Calculated properties

r2SCAN run on monoclinic Ba2ReH7 (space group Cm) finished: cell length a = 8.097 Å, b-axis lattice constant = 8.696 Å, lattice parameter c = 5.758 Å, calculated density = 5.382 g/cm^3, average nearest-neighbor distance = 1.896 Å, conventional unit-cell parameter β = 134.6 °